Simulation summary

* hydrogen-passivated Si(100)-2×1 surface with a single H on every dimer atom, Ni atom (in C10H10Ni; bonded to 8 C) of reacted NiCp2 (inserted into a surface Si-Si bond), coverage = 0.85/nm2: r2SCAN ΔSCF on r2SCAN+rVV10 geometries (remark: not checked against measurements; other products may be lower; less sure for a transition metal in a compound) XPS chemical shift of Ni 2p3/2 vs. Ni bonded to 4 C in Ni(CO)4(g) -3.55 eV, Ni 2p3/2 binding-energy shift excluding final-state relaxation, relative to Ni coordinated to 4 C in gaseous Ni(CO)4 -2.24 eV, Ni 2p3/2 BE shift due to final-state effects, referenced to Ni with 4 bonded C neighbors in Ni(CO)4 vapor -1.31 eV
* isolated neutral Na–P atom pair, lowest state identified, spin-unrestricted SCF: scalar-relativistic Hartree-Fock (remark: unlike r2SCAN's) number of spin-up minus spin-down electrons with the atoms 0.15 Å apart 0.00